DFT results

According to scalar-relativistic CCSD(T), an isolated pair of neutral Sc and As atoms (lowest electronic state found, relative to the separate atoms) (remark: not checked against measurements) has a pair potential V(r) at r = 2.2 Å of -1.981 eV.
According to scalar-relativistic LDA, the isolated neutral Cu–Hg diatomic system (lowest electronic state found, relative to the separate atoms) (remark: not checked against measurements) has a pair potential V(r) at r = 1.4 Å of 29.93 eV, a pair potential V(r) at r = 1.5 Å of 18.56 eV, a pair potential V(r) at r = 1.6 Å of 11.24 eV, a pair potential V(r) at r = 1.8 Å of 3.530 eV, a pair potential V(r) at r = 2 Å of 0.474 eV and a pair potential V(r) at r = 2.2 Å of -0.608 eV.